ZrCp(NMe2)3 adsorbed on bare rutile SnO2(110), intact molecule, surface coverage 0.78 nm^-2 | r2SCAN+rVV10 (remark: partly dissociated, with a bond stretched by over 18%) | closest bonding distance of adsorbate N to surface Sn: 2.25 Å | closest bonding distance of adsorbate Zr to surface O: 2.13 Å | largest Δd(Zr-N) on adsorption: 0.473 Å | largest Δd(Zr-C) on adsorption: 0.090 Å | largest Δd(C-N) on adsorption: -0.063 Å